Computed values

According to ωB97M-V/SMD//B3LYP-D4 with no outer waters, the aqueous conversion of [Nb(SO4)(OH)3(H2O)2] (distorted octahedral, singlet, ligand bound by 1 sulfuryl O) to [NbO(SO4)(OH)(H2O)3] (octahedral, singlet, ligand bound by 1 sulfuryl O) (balanced by liquid water; ligand, in any protonation state: sulfate) (remark: not checked against measurements) has a standard Gibbs energy change at 25 °C of 3.4 kJ/mol. According to r2SCAN, an isolated 0.88 nm thick (100) slab of cobalt monosilicide in P2_13, cubic (16 atomic layers, both surfaces Co/Si-terminated and cut 0.87 Å above the next Co/Si plane, T = 300 K, transport along the lower-conductivity in-plane <100> direction) (remark: not checked against measurements; magnetic here, unlike the bulk, perhaps spuriously; functionals differ widely on its moments) has a ballistic conductance per width (Fermi level shifted by -0.2 eV) of 3.06 G₀/nm, a ballistic conductance per width (Fermi level shifted by -0.1 eV) of 2.30 G₀/nm, a ballistic conductance per width (Fermi level shifted by +0.1 eV) of 1.63 G₀/nm and a ballistic conductance per width (Fermi level shifted by +0.2 eV) of 2.57 G₀/nm. According to r2SCAN ΔSCF on r2SCAN+rVV10 geometries, a surface Mo atom (bonded to 2 O and 10 Mo, and to O of the adsorbate; 1.1 Å below the adsorbate-free surface's top heavy atom) beside intact adsorbed AlMe2(OiPr) on Mo(110), with half a layer of O in threefold hollows (2×1) (coverage 0.89 per nm²) (remark: its lab check passed, but had no case like this; at best metastable, as a reacted form is lower) has a core-level Mo 3d5/2 binding energy (from the Fermi level, calibrated to one measured line) of 228.38 eV, a core-level Mo 3d5/2 binding-energy shift (relative to the substrate's own line) of 0.48 eV, an initial-state part of the Mo 3d5/2 shift (relative to the substrate's own line) of 0.57 eV and a final-state (screening) part of the Mo 3d5/2 shift (relative to the substrate's own line) of -0.09 eV. According to DD-r2SCAN, a N(O) center in baddeleyite-type hafnium(IV) oxide (3-coordinate O site, mean O–Hf bond length 2.08 Å, spin-only moments 0 μB (charge +1) and 1 μB (charge 0)) (remark: one charge is never the lowest (negative U)) has a transition level above valence band (+1/0) of 1.94 eV and a transition level below conduction band (+1/0) of 4.64 eV. According to one-shot HSE06 on r2SCAN+rVV10 orbitals and geometries, a vacuum-separated Hf0.5Zr0.5O2 (100) slab containing 6 cation planes and constructed from the non-centrosymmetric orthorhombic structure (space group Pca2_1) (polar axis c, Hf and Zr in alternate planes, 1×2 cell, bare, doped with 2 La for Hf and 1 O vacancy per 51 Å² cell, dopants in the second cation layer at the face with the lower vacuum level before doping) (remark: not checked against measurements; the k-mesh can miss a band edge) has an ionisation energy (face with the higher vacuum level before doping) of 8.36 eV, an ionisation energy (face with the lower vacuum level before doping) of 7.29 eV, an electron affinity (face with the higher vacuum level before doping) of 3.76 eV, an electron affinity (face with the lower vacuum level before doping) of 2.69 eV and a calculated band gap (counting any surface states) of 4.60 eV. According to r2SCAN+rVV10//rev-vdW-DF2, loss of one F atom from adsorbed TiF2 to the surface, forming TiF* and F*, on Si-terminated TiSi2 (C54) (111) (remark: this method puts whole depositions too far uphill) has a reaction energy (each species adsorbed separately) of 0.07 eV. According to B2GP-PLYP-D3(BJ)//ωB97X-D3(BJ), the gas-phase dissociative electron attachment e⁻ + AsCl2(NHtBu) → AsCl2⁻ + NHtBu (remark: not checked against measurements; a ground state's spin is unsure) has a thermochemical threshold energy at 0 K of 1.15 eV. According to HSE06, the Al(Zn)-V(O) associate in indium gallium zinc oxide in P2/m, monoclinic (ordered cation arrangement, at the O site with 3 In and 1 Zn nearest neighbours, mean distance 2.12 Å, net magnetization 1 μB in charge state +2 and 0 μB in charge state +1, metastable structure in charge state +1) (remark: one charge is never the lowest (negative U); the pair isn't bound at some charges; such barriers missed their lab check, and real ones can be far lower) has a classical capture barrier from the configuration-coordinate curves (electron capture at charge +2) of 0.01 eV, a Marcus capture barrier (electron capture at charge +2) of 0.02 eV, a classical capture barrier from the configuration-coordinate curves (hole capture at charge +1) of 0.61 eV and a Marcus capture barrier (hole capture at charge +1) of 0.83 eV. According to r2SCAN+rVV10//rev-vdW-DF2, TaNBr on N-terminated ε-TaN(10-11) (remark: the same calculation in rev-vdW-DF2 missed its lab check) has a formation energy (against Ta(s), HBr(g), NH3(g) and H2(g)) of -3.22 eV. According to r2SCAN+rVV10, the etch step Cl2(g) → Cl (on a further Si) + Cl (on a further Si), with the surface's Si-Si parted (the first reaction of Cl2 near the Si-Si back bond of (*Si)SiF3; once the site has reacted with 2 F2) on Si(100)(2×1) with two F atoms per dimer (one on each Si) (supercell cross-section 1.18 nm²) has a Cl-Cl distance at the transition state (a bond that the reaction breaks) of 2.09 Å. According to transition-state theory on optB88-vdW//r2SCAN+rVV10, the reaction N-H* + Ru(EtCp)(NC4H4) → N-Ru(EtCp)* + pyrrole (Ru(EtCp)(NC4H4) = (ethylcyclopentadienyl)(pyrrolyl)ruthenium) at a full inhibitor layer of acetic acid (bound by AcOH + NH2* → C2H3O2* + NH3; 4.3 per nm²) on non-crystalline Si3N4 with 4.3 surface NH2 and 4.3 surface NH per square nanometer (in-plane cell area 1.16 nm², pressure of the gas 10 Pa) (remark: not checked against measurements; its edge-sharing tetrahedra may be unusually reactive; one patch of a glass that a learned potential made; the slab has a lower form; with estimated vibrations) has a log10 of the net rate per site in s⁻¹, ignoring competing reactions (150 °C) of -15.6, a log10 of the net rate per site in s⁻¹, ignoring competing reactions (250 °C) of -12.9 and a log10 of the net rate per site in s⁻¹, ignoring competing reactions (350 °C) of -11.1. At the a mean-field microkinetic model on RPBE//rev-vdW-DF2 (worse than guessing on published processes) level, thermal ALD of Al3Ta on Al-terminated Al3Ta(110) using Ta(CH3)3Cl2 and then Al(CH3)3 (doses: 10 Pa for 2 s then 100 Pa for 10 s, with 5 s purges) (remark: this model missed its lab check; growth from the precursor alone may be false; the model has no sink for the precursor's carbon, so any that stays limits growth; saturation is unsure, as dense layers rebuild the surface; no growth of Al3Ta; that may be false, as this functional puts deposition too far uphill; the co-reactant alone keeps depositing its own metal; not yet steady) shows a net Al growth per cycle (300 °C) of 0.27 atoms/nm² and a net Ta growth per cycle (300 °C) of 0.00 atoms/nm². According to CCSD(T)//PBE0-D3(BJ), the gas-phase reaction InCl3 + H2S → InCl2(SH) + HCl (remark: not checked against measurements; the saddle lies below the separated products; the barrier from the reactants' complex may be much higher) has an activation enthalpy at 298 K (one step, from separated reactants) of 3.0 kJ/mol. At the PBEsol on rescaled r2SCAN geometries level, S bound to a monovacancy in wolfram in Im-3m, cubic (equilibrium vacancies, 1 bar S2, compound formation excluded) (remark: not checked against measurements) shows a log10 of the solubility in S atoms per host atom (100 °C) of -20.6, a log10 of the solubility in S atoms per host atom (400 °C) of -13.0 and a log10 of the solubility in S atoms per host atom (800 °C) of -9.4. According to harmonic transition-state theory on optB88-vdW//rev-vdW-DF2, CH2NH* → CHNH* + H* on Cu(111) (remark: the same calculation in rev-vdW-DF2 missed its lab check on barriers) has a log10 of the forward rate constant in s⁻¹ (200 °C) of 0.6, a log10 of the forward rate constant in s⁻¹ (300 °C) of 2.6, a log10 of the forward rate constant in s⁻¹ (400 °C) of 4.0, a log10 of the backward rate constant in s⁻¹ (300 °C, per site at unit coverages) of 7.1 and a log10 of the reaction probability per collision from the gas (300 °C) of -7.3. At the r2SCAN-D4//ωB97X-D3(BJ) level, the gas-phase dissociative electron attachment e⁻ + MoCp2H2 → MoCpH2 + Cp⁻ (remark: not checked against measurements) shows a thermochemical threshold energy at 0 K of 3.08 eV. According to a collision-limit estimate on PBE0-D3(BJ), the gas-phase reaction ZnCl(NHMe) → ZnCl + NHMe (remark: not checked against measurements) has a log10 of an upper bound on the high-pressure rate constant in s⁻¹ (200 °C) of -14.0, a log10 of an upper bound on the high-pressure rate constant in s⁻¹ (300 °C) of -8.5 and a log10 of an upper bound on the high-pressure rate constant in s⁻¹ (400 °C) of -4.6. At the PBEsol ΔSCF on r2SCAN+rVV10 geometries level, an F atom (bonded to Ir of the surface; one of 2 alike) of reacted XeF2 (split into Xe (on Ir) and 2 × F (on Ir)) on O-covered Ir(111) (0.25 ML, fcc sites, 2×2) (adsorbed at an areal density of 0.98/nm²) (remark: its lab check passed, but had no case like this; other products may be lower) shows a core-level F 1s binding energy (from the Fermi level, calibrated to one measured line) of 682.04 eV. At the r2SCAN-D4/SMD//B3LYP-D4 level, the aqueous Sn(OH)3-OSn(OH)3 + NH3 reaction (Sn–O cleavage, SnO2 cluster model) (microsolvated by 3 extra waters, 1 mol/L etchant, metal binds the entering ligand first) (remark: this method missed its lab check; the metal has fewer neighbors than in many solids, so may react far more easily than its film; the metal may hold too few waters; ωB97M-V's barriers on metals are below measured ones; forms with a further bridge, which can be much lower, were left out) shows a Gibbs energy barrier at 25 °C (largest rise from the reactants or any minimum reached first) of 58.2 kJ/mol and a log10 of the Eyring rate per bond in s⁻¹ (25 °C, 1 mol/L of etchant) of 2.6. According to HSE06 ΔSCF on r2SCAN geometries, a hydroxyl's O at interstitial H (charge +1) in amorphous oxide with a metal composition of In:Ga:Zn = 2:1:3 (remark: a learned potential made the glass; without the cell's charged background, about 0.2 eV higher per unit of positive charge; some sites include a lasting rearrangement of the glass) has a core-level O 1s binding-energy shift (relative to its element's mean in the defect-free film, mean over 8 sites) of 1.37 eV, a core-level O 1s binding-energy shift (relative to its element's mean in the defect-free film, lowest of 8 sites) of 0.89 eV and a core-level O 1s binding-energy shift (relative to its element's mean in the defect-free film, highest of 8 sites) of 2.27 eV. According to rev-vdW-DF2, an ordered monolayer of the silanetriol C2H8O3Si (O-H* + R-Si(OH)3 → O-Si(OH)2R* + H2O, R = ethyl) on OH-terminated α-cristobalite SiO2(101) (single silanols, 4.9 nm⁻²) (surface density 2.45 molecules per nm², 1 in each cell) (remark: this kind of calculation missed its lab check; such changes were mostly too negative; the silanes aren't cross-linked) has a change in work function on coating (the step in the vacuum level, with no band bending) of 0.00 eV. According to optB88-vdW//rev-vdW-DF2, gamma-zirconium monohydride (remark: not checked against measurements) has a harmonic enthalpy of formation at 298 K (from solid Zr and H2 gas at 1 bar) of -0.424 eV/atom. According to rev-vdW-DF2//r2SCAN+rVV10, the reaction O-H* + Hf(NMe2)4 → O-Hf(NMe2)3* + HNMe2 (Hf(NMe2)4 = tetrakis(dimethylamido)hafnium) at a full inhibitor layer of trimethoxy(propyl)silane (bound by Si(nPr)(OMe)3 + H* → SiC5H13O2* + CH4O; 1.6 per nm²), less one molecule per cell, on amorphous Ta2O5 with 4.7 OH per nm² (1.27 nm² cell) (remark: not checked against measurements; one patch of a glass that a learned potential made; the slab has a lower form) has a reaction energy (from the separated reactants to the adsorbed products) of -2.49 eV and a reaction energy (from the separated reactants to the separated products) of -1.62 eV. According to r2SCAN-D4//ωB97X-D3(BJ), the polar dissociation of an isolated SnCl2(C2H4) molecule to SnCl(C2H4)⁺ and Cl⁻ by electron impact (remark: not checked against measurements) has a thermochemical threshold energy at 0 K of 7.01 eV.